gaseous SiH3(SH), name: (sulfanyl)silane | ωB97X-D3(BJ) | Hirshfeld charge on the Si atom 0.28 e | Hirshfeld charge on each lone H on the central Si -0.06 e | Hirshfeld charge on the sulfanyl ligand -0.08 e
gaseous Si(CH2Ph)F3⁺, doublet, cation of: (benzyl)trifluorosilane | ωB97X-D3(BJ) | Hirshfeld charge on the Si atom 0.65 e | Hirshfeld charge on the benzyl ligand 0.83 e | Hirshfeld charge on each F atom -0.15 e | Hirshfeld spin population on the Si atom 0.05 | Hirshfeld spin population on the benzyl ligand 0.94 | Hirshfeld spin population on each F atom 0.01
gaseous SiHMe2⁻, singlet, anion of: hydridodimethylsilicon | ωB97X-D3(BJ) | Hirshfeld charge on the Si atom -0.27 e | Hirshfeld charge on the lone H on the central Si -0.16 e | Hirshfeld charge on each methyl ligand -0.29 e
gaseous SiEtCl⁻, doublet, anion of: chloro(ethyl)silicon | ωB97X-D3(BJ) | Hirshfeld charge on the Si atom -0.31 e | Hirshfeld charge on the ethyl ligand -0.34 e | Hirshfeld charge on the Cl atom -0.35 e | Hirshfeld spin population on the Si atom 0.80 | Hirshfeld spin population on the ethyl ligand 0.12 | Hirshfeld spin population on the Cl atom 0.07